DFT results

Formula; Space group; Theory; Elastic constant (C44) [GPa]; Elastic constant (C55) [GPa]; Elastic constant (C66) [GPa]
GaAl3N4; Pmn21; r²SCAN; 115; 115; 129